DFT results

Compound; Space group; Functional; Electron effective mass m* [mₑ]
BGa₂P₃; Imm2; r2SCAN+D4; 0.33